DFT results

We ran r2SCAN on RbNbCl6 (C2/m, no. 12) (using the RbVCl6 cell parameters) and found that its electron band mass is 1.61 m0. When C3H3N7S3 (P-1, no. 2) is calculated with HSE12s (remark: doubtful), the electron band mass is 1.38 m0. We ran rVV10 on monoclinic benzene (C6H6) (P21/c, no. 14) (pressure: 1 GPa) and found that its electron band mass is 1.25 m0. We ran HSE06 on Cs2PdNiH6 (P-3m1, no. 164) and found that its electron band mass is 0.40 m0. When C4H10Se (P1, no. 1) (+1.5% biaxial (010) strain at constant perpendicular cell length) is calculated with rVV10 (remark: doubtful), the electron band mass is 0.92 m0. When In2TiF6 (C2/m) is calculated with PBEsol, the electron band mass is 1.40 m0. We ran SCAN on ordered Mg0.25Cd0.25Zn0.5O (R3m, no. 160) (+3% biaxial (11-20) strain at constant perpendicular cell length) and found that its electron band mass is 0.19 m0. When LiBa2CuO4 (P4/mmm, no. 123) is calculated with N12 (remark: doubtful: the gap is so narrow that the bands may be inverted), the electron band mass is 1.37 m0. When Br3F (Cmc21) (at 4 GPa) is calculated with GLLB-SC, the electron band mass is 0.55 m0. We ran r2SCAN on ordered In0.5Al0.5N (P3m1, no. 156) and found that its electron band mass is 0.18 m0. We ran rMS-RPBEl on RbNa2MnO4 (I-4) (remark: doubtful) and found that its electron band mass is 3.04 m0. We ran WC on RbNaMnH6 (F-43m) and found that its electron band mass is 2.32 m0. We ran PBEsol on ordered NbCoSi0.5Ge0.5 (P-4m2, no. 115) (uniaxial strain ε = +2.4% along [001]) (remark: doubtful) and found that its electron band mass is 0.20 m0. When C6H8N2O2S (P21/c) is calculated with rVV10 (remark: doubtful), the electron band mass is 1.85 m0. We ran r²SCAN+D3(BJ) on C5H6N2O5 (P-1, no. 2) (+1.2% (001) biaxial strain) (remark: doubtful) and found that its electron band mass is 7.03 m0. When CO2 (P42/mnm, no. 136) (pressure: 2 GPa) is calculated with MGGAC, the electron band mass is 0.72 m0.